Compound  Symmetry  System  Theory  Remark  Result
Ag2GaBO4  I-4  Cd substituting for Ga, 1 in 5  DFT (PBEsol)  -  total spin moment ms of the cell 0.991 Bohr magnetons; highest spin moment of any atom 0.101 Bohr magnetons
β-gallium monoselenide  -  Ga-site Ir (Ir_{Ga}), 1-in-16 replacement  r2SCAN+D3(BJ)  doubtful  total spin moment ms of the cell 0.222 Bohr magnetons; highest spin moment of any atom 0.133 Bohr magnetons
MgAc2NiO6  Fm-3m, no. 225  O-site N (N_{O}), 1-in-24 replacement  PBEsol+U  -  total spin moment ms of the cell 1 Bohr magnetons; highest spin moment of any atom 0.535 Bohr magnetons
MgMoN2  P63/mmc, no. 194  Mo-site Lu (Lu_{Mo}), 1-in-8 replacement  r2SCAN meta-GGA  doubtful  total spin moment ms of the cell 0.440 Bohr magnetons; highest spin moment of any atom 0.104 Bohr magnetons
Ca2Ga2O5  Ima2  Zn substituting for Ga (6-fold site), 1 in 8  AK13  doubtful: the moment doesn't fit the electron count, so bands are partly filled on this k-mesh  total spin moment ms of the cell 0.778 Bohr magnetons; highest spin moment of any atom 0.119 Bohr magnetons
FrCdCl3  P63/mmc, no. 194  Cl-site Te (Te_{Cl}), 1-in-18 replacement  r2SCAN meta-GGA  -  total spin moment ms of the cell 0.999 Bohr magnetons; highest spin moment of any atom 0.479 Bohr magnetons
CaMg5Se6  C2/m, no. 12  neutral Mg vacancy defect (Vac_{Mg}) (site 3 of 3), 36-atom supercell  DFT-LDA  doubtful  total spin moment ms of the cell 0.324 Bohr magnetons; highest spin moment of any atom 0.047 Bohr magnetons
pseudo-hollandite TlCr5Se8  -  neutral Tl self-interstitial (Tl_{i}), 28-atom supercell  r2SCAN+rVV10  -  total spin moment ms of the cell 31 Bohr magnetons; highest spin moment of any atom 3.172 Bohr magnetons
Rb2MnF5  P4/mmm, no. 123  Mn-site Mg (Mg_{Mn}), 1-in-4 replacement  PBEsol+U  doubtful: the moment doesn't fit the electron count, so bands are partly filled on this k-mesh  total spin moment ms of the cell 3.161 Bohr magnetons; highest spin moment of any atom 3.667 Bohr magnetons
Cd5HgSeTe5  P3m1, no. 156  neutral Cd vacancy defect (Vac_{Cd}) (site 5 of 5), 36-atom supercell  DFT-LDA  doubtful  total spin moment ms of the cell 0.009 Bohr magnetons; highest spin moment of any atom 0.001 Bohr magnetons
MnTi2O4  I41/amd, no. 141  neutral H at an interstitial site (H_{i}), 28-atom supercell  HSE06 hybrid DFT  doubtful  total spin moment ms of the cell 13 Bohr magnetons; highest spin moment of any atom 4.450 Bohr magnetons
CoAl11  P-3m1, no. 164  neutral Al on the Co site (Al_{Co}), 48-atom supercell  DFT (PBEsol)  doubtful  total spin moment ms of the cell 0.831 Bohr magnetons
galena (lead monosulfide)  Fm-3m, no. 225  S-site Sb (Sb_{S}), Sb doping level: 6.25%  TPSS  doubtful  total spin moment ms of the cell 0.113 Bohr magnetons; highest spin moment of any atom 0.017 Bohr magnetons
NaLaC2O6  Pmc21  Ba substituting for La, 1 in 4  optB86b-vdW  -  total spin moment ms of the cell 0.970 Bohr magnetons; highest spin moment of any atom 0.121 Bohr magnetons
Sr2HfCoO6  I4/mmm  N substituting for O, 1 in 18  HSE06 hybrid DFT  -  total spin moment ms of the cell 4 Bohr magnetons; highest spin moment of any atom 0.985 Bohr magnetons
strontium aluminum niobate (Sr2AlNbO6)  I4/m, no. 87  O-site As (As_{O}) (site 1 of 2), 1-in-24 replacement  AM05  -  total spin moment ms of the cell 1.002 Bohr magnetons; highest spin moment of any atom 0.321 Bohr magnetons
CaSnO3  R-3  K substituting for Ca, 1 in 6  DFT (PBEsol)  -  total spin moment ms of the cell 1 Bohr magnetons; highest spin moment of any atom 0.194 Bohr magnetons
Ca3GeN3  R-3, no. 148  N-site C (C_{N}), 1-in-12 replacement  r2SCAN meta-GGA  -  total spin moment ms of the cell 0.926 Bohr magnetons; highest spin moment of any atom 0.220 Bohr magnetons
hexagonal Gd2O3  P-3m1  -  HSE06 hybrid DFT  -  total spin moment ms of the cell 84 Bohr magnetons; highest spin moment of any atom 6.916 Bohr magnetons
CuF3  P6322  Zn substituting for Cu, 1 in 6  TM  doubtful: the moment doesn't fit the electron count, so bands are partly filled on this k-mesh  total spin moment ms of the cell 1.268 Bohr magnetons; highest spin moment of any atom 0.222 Bohr magnetons
RhTeBr  P3m1, no. 156  Rh-site Mn (Mn_{Rh}), 1-in-9 replacement  BEEF-vdW  -  total spin moment ms of the cell 4 Bohr magnetons; highest spin moment of any atom 3.995 Bohr magnetons
hexagonal dilithium peroxide  P63/mmc, no. 194  Li-site Cu (Cu_{Li}) (site 2 of 2), Cu doping level: 25%  DFT (PBEsol)  -  total spin moment ms of the cell 1.999 Bohr magnetons; highest spin moment of any atom 0.740 Bohr magnetons
ZnTe  F-43m  Ir substituting for Zn, 1 in 16  r2SCAN meta-GGA  -  total spin moment ms of the cell 3 Bohr magnetons; highest spin moment of any atom 1.442 Bohr magnetons
Rb2KNbO4  I-42m, no. 121  K-site Ca (Ca_{K}), 1-in-4 replacement  DFT (PBEsol)  doubtful  total spin moment ms of the cell 0.185 Bohr magnetons; highest spin moment of any atom 0.021 Bohr magnetons